## a single Ti adatom on W(100)
transition-state theory on RPBE with r2SCAN+rVV10's prefactor results
remark: the same calculation in r2SCAN+rVV10 missed its lab check on barriers
single-path hopping rate in the second most favorable direction at 25 °C: 5.5e-09 s⁻¹
single-path hopping rate in the second most favorable direction at 100 °C: 8.6e-05 s⁻¹
single-path hopping rate in the second most favorable direction at 250 °C: 5.2 s⁻¹
single-path hopping rate in the second most favorable direction at 400 °C: 2300 s⁻¹

## AlIr (No. 221), zinc diffusing by the vacancy mechanism, on Ir's site, paired with a vacancy of Ir
optB86b-vdW on r2SCAN geometries results
remark: not checked against measurements
binding energy of the solute–vacancy pair (positive values mean binding): 0.01 eV

## aminated monoclinic HfO₂(001) with 3.8 × 10¹⁴ cm⁻² bridging NH₂ and 3.8 × 10¹⁴ cm⁻² bridging OH, O atom (bonded to H and C, and to Hf of the surface; accepting an H bond from N, donating an H bond to O) of intact adsorbed EtOH, coverage 0.95 per nm²
PBEsol ΔSCF on r2SCAN+rVV10 geometries results
remark: its lab check passed, but had no case like this; the surface is metastable, as it has a lower form
O 1s core-level binding energy (CLBE, from the surface's pre-adsorption vacuum level, aligned to one measured peak): 537.93 eV
O 1s BE shift from the substrate signal: 3.11 eV

## the gas-phase ligand exchange GeH2(CH2CH3)2 + Zn(C2H5)2 → GeH(CH2CH3)3 + ZnH(C2H5)
transition-state theory with Eckart tunneling on ωB97M-V//ωB97X-D3(BJ) results
remark: not checked against measurements
log10 P_rxn (per collision, T = 100 °C, high-pressure limit): -25.2
log10 P_rxn (per collision, T = 200 °C, high-pressure limit): -21.4
log10 P_rxn (per collision, T = 300 °C, high-pressure limit): -18.8
log10 P_rxn (per collision, T = 400 °C, high-pressure limit): -17.0

## the gas-phase ligand exchange Pt(CH3)2(CO)2 + AlH3 → PtH(CH3)(CO)2 + AlH2(CH3)
r2SCAN-D4//ωB97X-D3(BJ) results
remark: not checked against measurements; a lower saddle may exist
enthalpy of activation at 298 K (singlet pathway, from separated reactants): -37.2 kJ mol⁻¹

## gas-phase reaction SiH₂I₂ + CH₃C(O)OH → SiH₂IOC(CH₃)(O) + HI
PBE0-D3(BJ)//ωB97X-D3(BJ) results
remark: the same calculation in ωB97M-V missed its lab check on activation energies
enthalpy of activation at 298 K (singlet pathway, from separated reactants): 37.8 kJ mol⁻¹

## (101)-oriented alpha-cristobalite SiO₂ with a silanol number of 4.9 OH/nm2 (all single silanols), reaction O-WF5* + MeNH2 → O-WF4(NHMe)* + HF (co-reactant's ligand exchange; following O-H* + WF6 → O-WF5* + HF; the grafted W is bonded to one O of the surface), 1.63 nm² cell
transition-state theory on RPBE//r2SCAN+rVV10 results
remark: r2SCAN+rVV10 missed its lab check on barriers; a higher saddle may lie on the way
log10(r/s⁻¹) per free site from the gas at 1 Torr and 100 °C: -6.8
log10(r/s⁻¹) per free site from the gas at 1 Torr and 200 °C: -5.2
log10(r/s⁻¹) per free site from the gas at 1 Torr and 300 °C: -4.1
log10(r/s⁻¹) per free site from the gas at 1 Torr and 400 °C: -3.3

## Al₂O₃(11̄02) (α phase, clean surface), ordered monolayer of the carboxylic acid C13H26O2 (R-COOH → RCOO* + H*, R = dodecyl, H* on a surface anion), 4.11 molecules per nm², 1 per cell
BEEF-vdW on rev-vdW-DF2 geometries results
remark: this kind of calculation missed its lab check; such changes were mostly too negative
WF shift vs. uncoated substrate (flat-band vacuum-level step): -1.34 eV

## an O vacancy with added N near the interface of SiO2 on Si(001) (model 3), 5.6 Å into the amorphous SiO2 from interface 1
DFT (r2SCAN) results
remark: one site in one model; not checked against measurements
dissociation energy to release a free N atom with the Fermi level at the VBM of Si (positive if bound): 6.05 eV
E_b vs. free N atom (E_F at Si midgap, positive if bound): 6.43 eV
binding energy E_b with respect to a free N atom (E_F at the Si CBM, E_b > 0 if bound): 6.81 eV

## reaction TiCpCl3(g) + 7 SiH2I2(g) → TiSi2(s) + 7/2 SiI4(g) + 3/2 SiCl2(g) + 5/2 C2H2(g) + 7 H2(g)
optB88-vdW//rev-vdW-DF2 results
remark: this method missed its lab check, putting depositions too far uphill
ΔE_el for the reaction: 8.09 eV
Gibbs free energy of reaction at 200 °C and 1 bar partial pressure of each gas: 4.04 eV
Gibbs free energy of reaction at 300 °C and 1 bar partial pressure of each gas: 3.31 eV
Gibbs free energy of reaction at 400 °C and 1 bar partial pressure of each gas: 2.56 eV

## AsGa, complex formed by antisite arsenic on the gallium sublattice and a beryllium dopant on a gallium site, charge 0, spin 1/2, about Cs symmetry, nucleus: Ga with 4 As at 2.45 to 2.46 Å, 6.13 Å from the atom with the most spin
r2SCAN on HSE06 geometries results
Voronoi atomic spin population ρ: 0.008 electrons

## amorphous Ga2O3, O atom (bonded to 3 Ga; 3.54 Å from the defect) at interstitial H (charge +1; as a hydroxyl; nearest metals Ga at 2.4 Å, Ga at 2.4 Å, Ga at 2.8 Å, Ga at 3.0 Å and Ga at 3.3 Å)
LAK on r2SCAN geometries results
remark: such values missed their lab check; a learned potential made the glass
electric quadrupole coupling constant C_Q of the O-17 nucleus: 5.11 MHz

## CoSi₂ (No. 225), iron diffusing by the vacancy mechanism, on Co's site, paired with a vacancy of Co
DFT (r2SCAN) results
q_Bader(Fe) at the transition state: -0.81 e
local magnetic moment on Fe in the transition state: 0 μ_B
saddle-point relaxation volume: 3.3 Å3
minimum Fe-Si distance at the transition state: 2.24 angstrom
minimum Fe-Co distance at the transition state: 2.76 angstrom

## amorphous In-Ga-Zn oxide (In:Ga:Zn = 1:2:1), H atom (neighbours Ga at 1.62 Å (which has 3 O), Zn at 1.90 Å (4 O); nearest O at 2.62 and 2.65 Å) at an O vacancy holding two H (charge +2; as one H on metal and a hydroxyl; the missing O was bonded to 2 Ga and 1 Zn; nearest metals Ga at 1.7 Å, Zn at 2.1 Å, Ga at 2.9 Å, Ga at 3.1 Å and Zn at 3.3 Å)
DFT (r2SCAN) results
remark: such values missed their lab check, which had only other elements; a learned potential made the glass; includes a lasting rearrangement of the glass
²H QCC (C_Q): 0.076 MHz
asymmetry parameter η of the electric field gradient tensor: 0.11

## W/o-Hf₀.₅Zr₀.₅O₂/W stack in short circuit ((001)-oriented Pca2_1 film, (110)-oriented metal), 8 cation planes thick, ordered alloy, bcc W strained to fit the film, abrupt single-domain model, polarization counted from cubic fluorite, with 1/2 O removed and 1/2 F added for each outermost cation at its top interface, at the top electrode
TASK on r2SCAN+rVV10 geometries results
remark: the same calculation in r2SCAN+rVV10 missed its lab check; includes any change in the interface's bonding
change in electron Schottky barrier height on polarization reversal (P away from minus toward the electrode): -0.65 eV

## rutile (O₂Ti), tantalum dopant on a titanium site, charge 0, spin 1/2, about C2v symmetry, nucleus: Ta with 6 O at 1.96 to 1.99 Å, part of the defect, 8.86 Å from the atom with the most spin
r2SCAN on HSE06 geometries results
remark: transition-metal guests' couplings missed their lab check; the defect's images may have set the spin's place; the isotropic part lacks core polarization; in a test radical the isotropic part was over 25% off the all-electron value
dipolar hyperfine coupling constant of ¹⁸¹Ta (T in A∥ = a_iso + 2T): 0.13 MHz

## amorphous indium gallium zinc oxide with an atomic ratio of In:Ga:Zn = 2:3:1, O atom (bonded to 2 In and 1 Ga; 2.58 Å from the defect) at an O vacancy with one H 2.0 Å away (charge -1; as H on metal; the missing O was bonded to 1 In and 2 Ga; the metals nearest to the vacant site are In at 1.5 Å, Ga at 2.0 Å, Ga at 2.6 Å, Zn at 3.3 Å and Ga at 3.4 Å)
DFT (r2SCAN) results
remark: not checked against measurements; a learned potential made the glass; it may ionize in a larger cell; metals trap two of the electrons, and in HSE06 such forms are almost never as stable as charge +1; without the cell's charged background, about 0.2 eV higher per unit of positive charge; with the core hole its sign may differ
initial-state O 1s core-level binding energy shift relative to the O average in the defect-free film: -0.47 eV
O 1s binding energy shift without final-state effects, relative to the same atom in the absence of the defect: 0.20 eV

## substitutional carbon (C_O) with additional fluorine near the a-SiO₂/a-InGaZnO₄ heterointerface, 5.4 Å into the amorphous InGaZnO4 from interface 1
hybrid DFT (HSE06) results
remark: one site in one model
integrated spin density in charge state +3: 0.00 μ_B

## reaction SiIOCH(CH₂N(CH₃)₂)(CH₃)* → dmap* + SiI* on Ni/Si-terminated NiSi(010) (axes b < a < c), dmap: 1-dimethylamino-2-propoxide
rev-vdW-DF2 results
remark: the saddle has no imaginary mode on a rigid slab
O-Si bond length in the transition state (breaking bond): 2.03 angstrom
net QTAIM charge on the adsorbate in the transition state: -0.52 e
ΔZPE‡ (forward): -0.01 eV

## gaseous Mo(C6H6), name: (benzene)molybdenum
binary-encounter-Bethe (BEB) theory on G0W0 levels//ωB97X-D3(BJ) results
remark: not checked against measurements
Maxwellian electron-impact ionization rate coefficient at T_e = 2 eV: 4.3e-15 m³/s
Maxwellian electron-impact ionization rate coefficient at T_e = 3 eV: 1.8e-14 m³/s
Maxwellian electron-impact ionization rate coefficient at T_e = 5 eV: 6.7e-14 m³/s
Maxwellian electron-impact ionization rate coefficient at T_e = 10 eV: 2.4e-13 m³/s

## hydroxylated wurtzite ZnO(0001), with 5.6 bridging OH per nm², surface O atom (bonded to H and Zn, and to Sn of the adsorbate; donating an H bond to O; 0.6 Å above the adsorbate-free surface's top heavy atom) beside the adsorbed product of the step O-SnMe(NMe2)2* + H2O → O-SnMe(NMe2)(OH)* + HNMe2 (earlier: SnMe(NMe2)3 binds at O-H and loses NMe2 as HNMe2), coverage 0.92 per nm²
r2SCAN ΔSCF on r2SCAN+rVV10 geometries results
remark: its lab check passed, but had no case like this; the slab has an unscreened polarization field; the slab's own field lowers the top's lines by roughly 0.2 eV against the substrate's; the product may have lower forms
O 1s core-level binding energy (CLBE, from the surface's pre-adsorption vacuum level, aligned to one measured peak): 534.37 eV
O 1s BE shift from the substrate signal: 1.09 eV
initial-state contribution to the O 1s core-level shift relative to the substrate peak: 0.18 eV

## CH₃O on Cl/Mo(110) at an Cl precoverage of 8.9 atoms/nm², 1.12 nm² cell
optB88-vdW//rev-vdW-DF2 results
remark: the same calculation in rev-vdW-DF2 missed its lab check on clean surfaces; the layer rearranges into a higher form than its reference, and a lower one may exist
E_f [CH₄(g)/H₂O(g)/H₂(g) reference]: 0.34 eV
ΔΔE_ads vs. clean surface (positive = weaker binding): 0.97 eV

## monoclinic ZrO2 (P21/c), Al on Zr's site next to N on O's site, charge +1, spin 1/2, on the O site with 3 Zr at a mean 2.09 Å, about C1 symmetry, nucleus: Al with 4 O at 1.79 to 2.08 Å and 1 N at 1.93 Å, part of the defect, 1.93 Å from the atom with the most spin
r2SCAN on HSE06 geometries results
remark: this charge is never the stable one
²⁷Al quadrupolar coupling constant: -6.96 MHz
Voronoi atomic spin population ρ: -0.004 electrons

## the aqueous cleavage of the Si-Si bond of Si(NH2)3-SiH3 (a cluster model of silicon-rich nitride) by water, 3 further explicit waters, in pure water, associative path
DLPNO-CCSD(T)/CBS//B3LYP-D4 plus ωB97M-V/SMD solvation results
remark: this method missed its lab check
maximum Gibbs energy rise from the reactants or any minimum to a later transition state at 25 °C: 81.9 kJ mol⁻¹
log10 of the reaction rate per bond in 1/s from the Eyring equation for pure water at 25 °C: -1.6